Calculated properties

HSE06 + transition-state theory with r2SCAN prefactors predicts that interstitial H in amorphous In-Ga-Zn oxide (In:Ga:Zn = 2:3:1) (174-atom sample no. 2) (remark: a learned potential made the glass; the activation energy is too high, to judge by measurements) has an activation energy of the defect diffusion coefficient, charge +1, 100–400 °C of 1.48 eV and a log₁₀(D₀ / cm² s⁻¹) for charge state +1, 100–400 °C of -1.5.
HSE06 (relaxed in HSE06) + transition-state theory with r2SCAN prefactors predicts that oxygen vacancy in low-density amorphous InGaZnO₄ (5.24 g/cm³) (independent structural model 6 with 168 atoms) (remark: a learned potential made the glass; not checked against measurements; corrected for the glass's own relaxation) has an activation energy of the defect diffusion coefficient, charge +2, 100–400 °C of 1.79 eV and a log₁₀(D₀ / cm² s⁻¹) for charge state +2, 100–400 °C of -0.4.
HSE06 + transition-state theory with r2SCAN prefactors gives V_O in amorphous In-Ga-Zn-O (In:Ga:Zn = 10:1:1 at. ratio) (independent structural model 5 with 177 atoms) (remark: a learned potential made the glass; not checked against measurements) an activation energy of the defect diffusion coefficient, charge +2, 100–400 °C of 1.16 eV and a log₁₀(D₀ / cm² s⁻¹) for charge state +2, 100–400 °C of -3.1.
HSE06 (relaxed in HSE06) + transition-state theory with r2SCAN prefactors predicts that a-In-Ga-O (In:Ga = 1:2) containing an H_i defect (mean over samples) (remark: a learned potential made the glass; the activation energy is too high, to judge by measurements) has an activation energy of the defect diffusion coefficient, charge +1, 100–400 °C of 1.35 eV.
HSE06 + transition-state theory with r2SCAN prefactors predicts that an O vacancy in amorphous In-Ga-Zn oxide (In:Ga:Zn = 1:2:1) (171-atom sample no. 1) (remark: a learned potential made the glass; not checked against measurements) has an activation energy of the defect diffusion coefficient, charge +2, 100–400 °C of 1.60 eV and a log₁₀(D₀ / cm² s⁻¹) for charge state +2, 100–400 °C of -0.3.
r2SCAN + transition-state theory predicts that oxygen vacancy in amorphous In–Zn–O (In:Zn = 2:1) (independent structural model 3 with 168 atoms) (remark: a learned potential made the glass; not checked against measurements; corrected for the glass's own relaxation; a lower path may be missing) has an activation energy of the defect diffusion coefficient, charge +2, 100–400 °C of 1.12 eV and a log₁₀(D₀ / cm² s⁻¹) for charge state +2, 100–400 °C of -0.7.
HSE06 (relaxed in HSE06) + transition-state theory with r2SCAN prefactors predicts that a-In-Ga-Zn-O (In:Ga:Zn = 3:1:1) containing an H_i defect (independent structural model 8 with 168 atoms) (remark: a learned potential made the glass; the activation energy is too high, to judge by measurements) has an activation energy of the defect diffusion coefficient, charge +1, 100–400 °C of 1.47 eV and a log₁₀(D₀ / cm² s⁻¹) for charge state +1, 100–400 °C of -0.4.
HSE06 (relaxed in HSE06) + transition-state theory with r2SCAN prefactors predicts that a-In-Zn-O (In:Zn = 5:1) containing an H_i defect (independent structural model 7 with 174 atoms) (remark: a learned potential made the glass; the activation energy is too high, to judge by measurements) has an activation energy of the defect diffusion coefficient, charge +1, 100–400 °C of 1.06 eV and a log₁₀(D₀ / cm² s⁻¹) for charge state +1, 100–400 °C of -2.5.